DFT-r2SCAN run on ZrV2Ga4 (I4/mmm) finished: G = 94.9 GPa, tensile modulus = 227 GPa, Poisson's ratio (μ) = 0.20, density ρ = 7.21 g cm⁻³, K = 125 GPa, universal anisotropic index = 0.32
DFT-r2SCAN run on HfNiGa2 (Cmcm) finished: G = 78.8 GPa, tensile modulus = 201 GPa, Poisson's ratio (μ) = 0.28, density ρ = 10.4 g cm⁻³, K = 151 GPa, universal anisotropic index = 0.66
DFT-r2SCAN run on TbAg2Si2 (I4/mmm) finished: G = 59.9 GPa, tensile modulus = 152 GPa, Poisson's ratio (μ) = 0.26, density ρ = 7.79 g cm⁻³, K = 107 GPa, universal anisotropic index = 0.12
DFT-r2SCAN run on ordered Mg0.5Hg0.5SiP2 (I-4) finished: G = 41.4 GPa, tensile modulus = 106 GPa, Poisson's ratio (μ) = 0.28, density ρ = 4.01 g cm⁻³, K = 82.1 GPa, universal anisotropic index = 0.70